Calculated properties

| Crystal | Case | Functional | Remark | Result |
|---|---|---|---|---|
| wurtzite aluminum nitride | defect pair of yttrium on the aluminum site and magnesium on the aluminum site, charge -1, atom: N with 2 Al at 1.81 Å, 1 Mg at 2.03 Å and 1 Y at 2.12 Å, 2.0 Å from the defect | HSE06 ΔSCF on r²SCAN geometries | such values missed their lab check | N 1s binding energy shift with respect to the pristine bulk -1.69 eV |
| hydroxylated wurtzite ZnO(0001) with a bridging OH density of 5.6 × 10¹⁴ cm⁻² | N atom (in C2H7GaNO; bonded to 2 C and Ga, and to Zn of the surface) of the adsorbed product of the step O-Ga(NMe2)2* + H2O → O-Ga(NMe2)(OH)* + HNMe2 (earlier: Ga(NMe2)3 monomer binds at O-H and loses NMe2 as HNMe2), adsorbed at a surface density of 0.92 × 10¹⁴ per cm² | r²SCAN ΔSCF on r²SCAN+rVV10 geometries | not checked against measurements; the slab has an unscreened polarization field; the product may have lower forms | core-level N 1s binding-energy shift (relative to N bonded to 2 C and Ga in gaseous Ga(NMe2)3) -1.80 eV; initial-state part of the N 1s shift (relative to N bonded to 2 C and Ga in gaseous Ga(NMe2)3) -0.61 eV; final-state (screening) part of the N 1s shift (relative to N bonded to 2 C and Ga in gaseous Ga(NMe2)3) -1.19 eV |
| amorphous Si2N2O with 1.7 NH2, 3.4 OH and 3.4 NH per nm² | N atom (bonded to 2 C and Hf; accepting an H bond from N; one of 4 alike) of intact adsorbed Hf(NMe2)4, coverage 0.85 per nm² | r²SCAN ΔSCF on r²SCAN+rVV10 geometries | not checked against measurements; one small patch, and a learned potential made the glass; the surface is metastable, as it has a lower form | N 1s binding energy minus that of N bonded to 2 C and one Hf in Hf(NMe2)4 gas -0.44 eV; N 1s binding-energy shift excluding final-state relaxation (reference: N bonded to 2 C and Hf in the gas-phase Hf(NMe2)4 precursor) 0.40 eV; core-hole screening contribution to the N 1s core-level shift with respect to N bound to 2 C and Hf in gas-phase TDMAH -0.84 eV |
| bare 4H-SiC(11$\bar{2}$0) | N atom (bonded to 2 C and Hf) of intact adsorbed Hf(NMe2)4, adsorbed at a surface density of 0.93 × 10¹⁴ per cm² | r²SCAN ΔSCF on r²SCAN+rVV10 geometries | not checked against measurements; partly dissociated, with a bond stretched by over 18% | N 1s binding energy minus that of N bonded to 2 C and one Hf in Hf(NMe2)4 gas 1.47 eV; N 1s binding-energy shift excluding final-state relaxation (reference: N bonded to 2 C and Hf in the gas-phase Hf(NMe2)4 precursor) 2.78 eV; core-hole screening contribution to the N 1s core-level shift with respect to N bound to 2 C and Hf in gas-phase TDMAH -1.31 eV |
| bare W(110) | N atom (bonded to N, and to 3 W of the surface) of intact adsorbed N2O, coverage 0.88 per nm² | PBEsol ΔSCF on r²SCAN+rVV10 geometries | not checked against measurements; at best metastable, as a reacted form is lower | N 1s XPS BE shift (ref. N bonded to N in N$_2$O gas, adsorbate-free surface WF added) -5.43 eV |
| bare TiN(100) surface | N atom (in C10H24N3W; bonded to 2 C and W, and to Ti of the surface) of the adsorbed product of the step W(NtBu)2(NMe2)2 → W(NtBu)2(NMe2)* + NMe2*, adsorbed at a surface density of 0.86 × 10¹⁴ per cm² | r²SCAN ΔSCF on r²SCAN+rVV10 geometries | not checked against measurements; the product may have lower forms | core-level N 1s binding-energy shift (relative to N bonded to 2 C and W in gaseous W(NtBu)2(NMe2)2, after adding the adsorbate-free surface's work function) -1.40 eV; initial-state part of the N 1s shift (relative to N bonded to 2 C and W in gaseous W(NtBu)2(NMe2)2, after adding the adsorbate-free surface's work function) 0.50 eV; final-state (screening) part of the N 1s shift (relative to N bonded to 2 C and W in gaseous W(NtBu)2(NMe2)2, after adding the adsorbate-free surface's work function) -1.90 eV |
| pristine copper (111) substrate | N atom (bonded to 2 C and Sb, and to Cu of the surface; one of 2 alike) of intact adsorbed Sb(NMe2)3, adsorbed at a surface density of 1.14 × 10¹⁴ per cm² | PBEsol ΔSCF on r²SCAN+rVV10 geometries | not checked against measurements | core-level N 1s binding-energy shift (relative to N bonded to 2 C and Sb in gaseous Sb(NMe2)3, after adding the adsorbate-free surface's work function) -0.92 eV |
| zircon-type ZrSiO$_4$ | defect pair of nitrogen on the oxygen site and nitrogen on the oxygen site, charge 0, atom: N with 1 N at 1.52 Å, 1 Si at 1.74 Å and 2 Zr at 2.24 to 2.27 Å, part of the defect | HSE06 ΔSCF on r²SCAN geometries | such values missed their lab check | N 1s core-level shift with respect to N_O in the -1 charge state 2.85 eV |
| wurtzite gallium nitride | defect pair of fluorine on the nitrogen site and calcium on the gallium site, charge +1, atom: N with 3 Ga at 1.89 to 1.90 Å and 1 Ca at 2.21 Å, 2.2 Å from the defect | r²SCAN ΔSCF | such values missed their lab check | N 1s binding energy shift with respect to the pristine bulk -0.59 eV; N 1s initial-state CLS vs. defect-free bulk -0.70 eV; final-state term of the N 1s CLS (referenced to the defect-free bulk) 0.11 eV |
| epitaxial Al$_{0.25}$Ga$_{0.75}$N on GaN(0001) with no misfit strain relaxation | N atom (bonded to 3 Ga at 1.87 to 1.98 Å and 1 Al at 1.94 Å; 3.3 Å from the defect's centre; 4.2 Å into the Al0.25Ga0.75N from the interface at the N face (000-1) of GaN) at an N vacancy (charge +3; 4.1 Å into the Al0.25Ga0.75N from the interface at the N face (000-1) of GaN) in a stack | HSE06 ΔSCF | atoms' shifts narrowly missed their lab check; one small model of the interface; the alloy is an ordered stand-in; includes this model's interface dipole | N 1s CLS vs. the mean BE in the defect-free GaN interior 1.30 eV |
| OH-terminated amorphous InGaZnO$_4$ (6.9 OH nm⁻²) | N atom (in C4H13N2OZr; bonded to 2 C and Zr) of the adsorbed product of the step O-Zr(NMe2)3* + H2O → O-Zr(NMe2)2(OH)* + HNMe2 (earlier: Zr(NMe2)4 binds at O-H and loses NMe2 as HNMe2), adsorbed at a surface density of 0.86 × 10¹⁴ per cm² | HSE06 ΔSCF on r²SCAN+rVV10 geometries | not checked against measurements; one small patch, and a learned potential made the glass; the surface is metastable, as it has a lower form; the product may have lower forms | N 1s XPS chemical shift referenced to nitrogen bonded to 2 C and Zr in gaseous tetrakis(dimethylamido)zirconium(IV) -0.26 eV |
| Si$_3$N$_4$ on polar Al$_{0.25}$Ga$_{0.75}$N surfaces | N atom (bonded to 1 Si at 1.87 Å, 1 Al at 1.90 Å and 2 Ga at 1.96 to 1.98 Å; 0.0 Å from the defect's centre; 0.7 Å into the Al0.25Ga0.75N from the interface at the N face (000-1) of Al0.25Ga0.75N) at an N dangling bond (backed by two Ga and one Al) (charge -1; 0.7 Å into the Al0.25Ga0.75N from the interface at the N face (000-1) of Al0.25Ga0.75N) in a stack | r²SCAN ΔSCF on HSE06 geometries | atoms' shifts narrowly missed their lab check; one small model of the interface; the defect has rebonded away from its first site | N 1s CLS vs. the same atom with the defect absent -0.88 eV |
| clean β-Si$_3$N$_4$(0001) surface | N atom (bonded to 2 C and Zr, and to Si of the surface; one of 3 alike) of intact adsorbed ZrCp(NMe2)3, adsorbed at a surface density of 0.67 × 10¹⁴ per cm² | HSE06 ΔSCF on r²SCAN+rVV10 geometries | not checked against measurements; the surface is metastable, as it has a lower form; partly dissociated, with a bond stretched by over 18% | core-electron binding-energy shift, N 1s, relative to N bonded to 2 C and Zr in ZrCp(NMe2)3 gas, averaged over 3 such sites 1.89 eV |
| low-cristobalite SiO$_2$(101) with surface fluorine at an areal density of 4.9 nm⁻² | N atom (bonded to 2 C and Zr, and to Si of the surface) of intact adsorbed Zr(NMe2)4, adsorbed at a surface density of 0.61 × 10¹⁴ per cm² | HSE06 ΔSCF on r²SCAN+rVV10 geometries | not checked against measurements; at best metastable, as a reacted form is lower | N 1s XPS chemical shift referenced to nitrogen bonded to 2 C and Zr in gaseous tetrakis(dimethylamido)zirconium(IV) 2.50 eV |
| sapphire (aluminum oxide) | defect pair of silicon on the aluminum site and nitrogen on the oxygen site, charge -2, atom: N with 1 Si at 1.69 Å and 3 Al at 1.88 to 1.96 Å, part of the defect | HSE06 ΔSCF on r²SCAN geometries | such values missed their lab check | N 1s core-level shift with respect to N_O in the -1 charge state 0.63 eV |
| Si(100)-(2×1), with one OH and one H on each dimer, and every OH on the same side of the row | N atom (bonded to 2 C and Ta; N-C 1.45 to 1.46 Å, N-Ta 1.98 Å) of intact adsorbed Ta(NMe2)5, coverage 0.85 per nm² | HSE06 ΔSCF on r²SCAN+rVV10 geometries | not checked against measurements; the surface is metastable, as it has a lower form | N 1s core-level shift vs. N bonded to 2 C and Ta in gas-phase Ta(NMe2)5, averaged over 5 such atoms -0.21 eV |
| clean m-HfO$_2$(001) | N atom (in C4H13N2Si; bonded to 2 C and Si) of reacted SiH(NMe2)3 (split into C4H13N2Si (on Hf and O) and C2H6N (on Hf)), adsorbed at a surface density of 0.95 × 10¹⁴ per cm² | r²SCAN ΔSCF on r²SCAN+rVV10 geometries | not checked against measurements; the surface is metastable, as it has a lower form; other products may be lower | N 1s core-level shift relative to N bonded to 2 C and Si in gas-phase SiH(NMe2)3 0.29 eV; N 1s core-level shift in the initial-state approximation, referenced to N bonded to 2 C and Si in gaseous HSi(NMe2)3 1.24 eV; final-state component of the N 1s XPS shift relative to N with 2 C and Si neighbors in gaseous tris(dimethylamino)silane -0.95 eV |
| Si$_4$O$_5$N$_2$/Si(001) | N atom (bonded to 3 Si at 1.70 to 1.72 Å; 4.7 Å from the defect's centre; 3.7 Å into the amorphous Si4O5N2 from the other interface) at interstitial H (charge -1; 4.2 Å into the amorphous Si4O5N2 from the interface) in a stack | PBEsol ΔSCF on HSE06 geometries | atoms' shifts narrowly missed their lab check; one small model of the interface | N 1s CLS vs. the same atom with the defect absent -0.32 eV; N 1s core-level shift in the initial-state approximation, with respect to the same atom in the absence of the defect -0.30 eV; final-state (screening) contribution to the N 1s binding energy shift relative to the same atom in the defect-free structure -0.02 eV |
| A-lanthana | defect pair of nitrogen on the oxygen site and hafnium on the lanthanum site, charge -2, on the O site with 4 La at 2.37 to 2.45 Å, atom: N with 1 Hf at 2.02 Å and 4 La at 2.44 to 3.28 Å, part of the defect | HSE06 ΔSCF on r²SCAN geometries | such values missed their lab check | N 1s core-level shift with respect to N_O in the -1 charge state 0.15 eV |
| SiO$_2$ on polar GaN surfaces | N atom (bonded to 4 Ga at 1.86 to 1.95 Å; 1.9 Å from the defect's centre; 1.6 Å into the GaN from the interface at the Ga face (0001) of GaN) at a Ga dangling bond (backed by three N) (charge +1; 1.1 Å into the GaN from the interface at the Ga face (0001) of GaN) in a stack | PBEsol ΔSCF on HSE06 geometries | atoms' shifts narrowly missed their lab check; one small model of the interface | N 1s CLS vs. the same atom with the defect absent 0.96 eV; N 1s core-level shift in the initial-state approximation, with respect to the same atom in the absence of the defect 0.99 eV; final-state (screening) contribution to the N 1s binding energy shift relative to the same atom in the defect-free structure -0.03 eV |
| pristine ruthenium (0001) substrate | N atom (bonded to C and Mo, and to 2 Ru of the surface) of intact adsorbed Mo(NtBu)2(NMe2)2, adsorbed at a surface density of 0.63 × 10¹⁴ per cm² | PBEsol ΔSCF on r²SCAN+rVV10 geometries | not checked against measurements; partly dissociated, with a bond stretched by over 18% | core-level N 1s binding-energy shift (relative to N bonded to C and Mo in gaseous Mo(NtBu)2(NMe2)2, after adding the adsorbate-free surface's work function) 0.28 eV |
| Al$_2$O$_3$/GaN(0001) interface | N atom (bonded to 4 Ga at 1.87 to 1.97 Å; 3.1 Å from the defect's centre; 1.7 Å into the GaN from the interface at the Ga face (0001) of GaN) at an N vacancy with added F (charge +2; 1.3 Å into the GaN from the interface at the Ga face (0001) of GaN) in a stack | HSE06 ΔSCF | atoms' shifts narrowly missed their lab check; one small model of the interface; the glass has partly ordered | N 1s CLS vs. the same atom with the defect absent 0.99 eV |
| bare CoSi2(111), ending in a Si-Co-Si trilayer | N atom (bonded to H and 2 C, and to Si of the surface) of intact adsorbed HNEtMe, coverage 0.91 per nm² | RPBE ΔSCF on r²SCAN+rVV10 geometries | not checked against measurements | core-level N 1s binding-energy shift (relative to N bonded to H and 2 C in gaseous HNEtMe, after adding the adsorbate-free surface's work function) 1.08 eV |
| SiO$_2$ on polar Al$_{0.25}$Ga$_{0.75}$N surfaces | N atom (bonded to 2 Al at 1.80 Å and 1 Ga at 1.85 Å; 0.0 Å from the defect's centre; 1.1 Å into the Al0.25Ga0.75N from the interface at the N face (000-1) of Al0.25Ga0.75N) at an N dangling bond (backed by two Al and one Ga) (charge -1; 1.1 Å into the Al0.25Ga0.75N from the interface at the N face (000-1) of Al0.25Ga0.75N) in a stack | r²SCAN ΔSCF on HSE06 geometries | atoms' shifts narrowly missed their lab check; one small model of the interface | N 1s CLS vs. the same atom with the defect absent -2.80 eV |